Li2SnGeSe2S2 [Cm]; DFT (PBEsol) (remark: doubtful: the cell and its end members may not have kept one structure); energy of mixing from Li2SnGeS4 and Li2SnGeSe4 in the Cm structure: -1.988 meV/atom